First-principles data

* CsScHf3N5 (P2/m): r2SCAN+rVV10 magnetic moment per atom 0.00 μB per atom
* rhombohedral B₄CoGa₃O₁₂ (R-3): r2SCAN magnetic moment per atom 0.00 μB per atom
* CuMg12Zn3Te16 (I-43m): r2SCAN+rVV10 volume per atom 31.9 A^3/atom
* Ba2YNbO6 (Fm-3m), neutral O vacancy, O-rich: r2SCAN defect formation energy 6.77 eV
* monoclinic CaMgO₆PbTe (P2₁): r2SCAN+rVV10 bulk modulus B0 139 GPa
* tetragonal C₃NbTa₂ (I4/mmm): r2SCAN magnetic moment per atom 0.00 μB per atom
* CaMgS2 (P3m1): r2SCAN+rVV10 shear modulus μ 17 GPa, Young's modulus 47 GPa
* rhombohedral K₂₉Li₃Si₃₂ (R-3): r2SCAN+rVV10 formation enthalpy -0.15 eV per atom
* orthorhombic InO₅TiY (Pnma), (001) facet: r2SCAN surface energy γ 1.08 J/m²
* orthorhombic DyIn₃O₆ (Ibca): r2SCAN volume per atom 13.6 A^3/atom
* Ta2IrAl3 (Cmcm): r2SCAN volume per atom 15.3 A^3/atom
* Bi3Mn2SbS8 (Cm): r2SCAN+rVV10 shear modulus μ 16 GPa, Young's modulus 42 GPa
* orthorhombic ordered Sn₀.₇Ge₀.₃O₂ (Cmmm): HSE06 calculated bandgap energy 2.99 eV
* cubic BeO₄Rb₂Si (F-43m), (110) facet: r2SCAN ionization energy 3.32 eV
* tetragonal Ni₂Sn₅ (P4/nmm): r2SCAN formation enthalpy -0.09 eV per atom
* monoclinic OsPTe (P2₁/c): r2SCAN theoretical density 10.26 g/cm³, decomposition energy (negative if stable) -53 meV/atom, E_coh per atom 5.00 eV per atom